First-principles data

MACE-MPA-0 (machine-learned potential) gives Pb5SSe2Te2 [R-3m] (R-3m order with 14% unlike pairs) an energy relative to the R-3m ordering with 29% unlike pairs of -0.115 meV/atom.